Calculated properties

(0001) surface of ruthenium with every fcc hollow occupied by one hydrogen atom, surface Ru atom (bonded to 2 H and 9 Ru, and to C of the adsorbate; 0.1 Å above the adsorbate-free surface's top heavy atom) beside reacted C2H2 (turned into C2H3 (with H from the slab, on Ru)), adsorbed at a surface density of 0.99 × 10¹⁴ per cm² / PBEsol ΔSCF on r2SCAN+rVV10 geometries (remark: other products may be lower) / Ru 3d5/2 core-level binding energy relative to EF (calibrated against one experimental peak): 279.98 eV / XPS chemical shift of Ru 3d5/2 from the substrate component: -0.01 eV
clean (110) surface of RuAl, surface Ru atom (bonded to 6 Al and 4 Ru, and to C of the adsorbate; 0.1 Å above the adsorbate-free surface's top heavy atom; one of 2 alike) beside intact adsorbed thiophene, adsorbed at a surface density of 1.00 × 10¹⁴ per cm² / RPBE ΔSCF on r2SCAN+rVV10 geometries (remark: its lab check passed, but had no case like this; its calibration, in a metal, may not carry over; at best metastable, as a reacted form is lower) / Ru 3d5/2 core-level binding energy relative to EF (calibrated against one experimental peak): 278.85 eV